First-principles data

Calculations on the initial uptake of bis(ethylcyclopentadienyl)ruthenium with no inhibitor on TiN(111), with a full layer of NH in the places of the next N versus methylated amorphous SiO2 (a model of SiOCH), with 2.8 Si-CH3 and 1.4 OH per nm² (precursor at 10 Pa) with transition-state theory on optB88-vdW//r2SCAN+rVV10 (no better than guessing on published processes) (remark: r2SCAN+rVV10 missed its lab check on sticking probabilities; first steps on ideal surfaces, not a film's selectivity; one patch of a glass that a learned potential made; the slab may have a lower form; this approach missed its lab check on selectivity; uptake on NH-covered TiN may be too low; uptake on SiOCH may be too high) yield a log10 of the uptake rate on NH-covered TiN over that on SiOCH (250 °C) of -6.6 and a log10 of the uptake rate on NH-covered TiN over that on SiOCH (350 °C) of -6.2.